DFT results

Compound  Space group  Method  Bulk modulus B0 [GPa]
Cd2As2O7  C2/c  DFT (r2SCAN)  101
triclinic CsLi7P4O14  No. 2  DFT (r2SCAN)  57
orthorhombic Cu4HfY2Ge4  No. 71  DFT (r2SCAN)  119
trigonal Co3Mn2Si  No. 164  DFT (r2SCAN)  227
ZnTi4N3  P63/mmc  DFT (PBEsol)  202
hexagonal Co4LaB  No. 191  DFT (PBEsol)  173
orthorhombic AlZn3Y4  No. 47  DFT (r2SCAN)  66
AgAu3S2  R-3m  DFT (r2SCAN)  40